At the LAK on r2SCAN geometries level, a Zn atom (bonded to 5 O; 2.67 Å from the defect) at interstitial H (charge +1; as a hydroxyl; nearest metals Zn at 2.4 Å, Zn at 2.5 Å, Zn at 2.6 Å, Zn at 2.6 Å and Zn at 2.7 Å) in amorphous In-Zn mixed oxide with a molar In-to-Zn ratio of 1:5 (remark: such values missed their lab check; a learned potential made the glass; includes a lasting rearrangement of the glass) shows a ⁶⁷Zn quadrupolar coupling constant C_Q of 13.7 MHz.
At the LAK on r2SCAN geometries level, a Zn atom (bonded to 4 O; 3.71 Å from the defect) at interstitial H (charge -1; as H on metal; nearest metals In at 1.9 Å, In at 2.0 Å, Zn at 3.3 Å, Zn at 3.3 Å and Ga at 3.3 Å) in InGaZnO4 (amorphous) (remark: such values missed their lab check; a learned potential made the glass; usually not the lowest form at this charge) shows a ⁶⁷Zn quadrupolar coupling constant C_Q of -20.8 MHz.
At the LAK on r2SCAN geometries level, a Zn atom (bonded to 4 O; 3.19 Å from the defect) at interstitial H (charge +1; as a hydroxyl; nearest metals Zn at 2.3 Å, In at 2.3 Å, Zn at 2.4 Å, Ga at 2.7 Å and Zn at 3.0 Å) in amorphous In-Ga-Zn oxide (In:Ga:Zn = 2:1:3) (remark: such values missed their lab check; a learned potential made the glass) shows a ⁶⁷Zn quadrupolar coupling constant C_Q of 32.7 MHz.
At the HSE06 on r2SCAN geometries level, a Zn atom (bonded to 5 O; 3.93 Å from the defect) at interstitial H (charge +1; as a hydroxyl; nearest metals Zn at 2.3 Å, Zn at 2.4 Å, Zn at 2.4 Å, In at 2.5 Å and Zn at 2.6 Å) in amorphous In-Ga-Zn oxide (In:Ga:Zn = 1:1:4) (remark: such values missed their lab check; a learned potential made the glass; includes a lasting rearrangement of the glass) shows a ⁶⁷Zn quadrupolar coupling constant C_Q of 19.4 MHz.
According to LAK on r2SCAN geometries, a Zn atom (bonded to 4 O; to 5 O without the defect; 3.51 Å from the defect) at an O vacancy (charge 0; the missing O was bonded to 1 In, 2 Ga and 1 Zn; nearest metals Ga at 1.6 Å, In at 1.6 Å, Zn at 1.9 Å, Ga at 3.2 Å and Ga at 3.2 Å) in amorphous In-Ga-Zn-O (In:Ga:Zn = 1:2:1) (remark: such values missed their lab check; a learned potential made the glass; includes a lasting rearrangement of the glass; the sign means little, as η is near 1) has a ⁶⁷Zn quadrupolar coupling constant C_Q of 26.1 MHz.
At the HSE06 on r2SCAN geometries level, a Zn atom (bonded to 4 O; 3.73 Å from the defect) at an O vacancy holding one H (charge -1; as H on metal; the missing O was bonded to 4 Zn; nearest metals Zn at 1.7 Å, Zn at 2.1 Å, Zn at 2.2 Å, Zn at 2.7 Å and Ga at 3.1 Å) in amorphous Ga-Zn mixed oxide with a molar Ga-to-Zn ratio of 1:5 (remark: such values missed their lab check; a learned potential made the glass; it may ionize in a larger cell; metals trap two of the electrons, and in HSE06 such forms are almost never as stable as charge +1) shows a ⁶⁷Zn quadrupolar coupling constant C_Q of 32.8 MHz.
According to LAK on r2SCAN geometries, a Zn atom (bonded to 4 O; 3.53 Å from the defect) at an O vacancy holding one H (charge +1; as H on metal; the missing O was bonded to 1 Ga and 2 Zn; nearest metals Ga at 1.8 Å, Zn at 2.0 Å, Zn at 2.5 Å, Zn at 3.5 Å and Zn at 3.7 Å) in amorphous In-Ga-Zn-O (In:Ga:Zn = 1:1:2) (remark: such values missed their lab check; a learned potential made the glass; the sign means little, as η is near 1) has a ⁶⁷Zn quadrupolar coupling constant C_Q of 24.8 MHz.
At the HSE06 on r2SCAN geometries level, a Zn atom (bonded to 5 O; to 4 O without the defect; 3.87 Å from the defect) at interstitial H (charge -1; as H on metal; nearest metals In at 1.8 Å, Ga at 2.3 Å, Ga at 2.7 Å, Zn at 2.8 Å and Zn at 3.0 Å) in amorphous In-Ga-Zn oxide (In:Ga:Zn = 4:2:3) (remark: such values missed their lab check; a learned potential made the glass; usually not the lowest form at this charge) shows a ⁶⁷Zn quadrupolar coupling constant C_Q of 26.8 MHz.
At the LAK on r2SCAN geometries level, a Zn atom (bonded to 4 O at 1.94 to 2.08 Å) in amorphous In-Zn mixed oxide with a molar In-to-Zn ratio of 1:3 (defect-free, quenched sample 1) (remark: such values missed their lab check; a learned potential made the glass) shows a ⁶⁷Zn quadrupolar coupling constant C_Q of 30.6 MHz.
According to LAK on r2SCAN geometries, a Zn atom (bonded to 4 O; 3.62 Å from the defect) at interstitial H (charge +1; as a hydroxyl; nearest metals Zn at 2.5 Å, Zn at 2.6 Å, In at 2.6 Å, In at 2.6 Å and In at 2.8 Å) in amorphous In-Ga-Zn oxide (In:Ga:Zn = 5:1:6) (remark: such values missed their lab check; a learned potential made the glass) has a ⁶⁷Zn quadrupolar coupling constant C_Q of 19.8 MHz.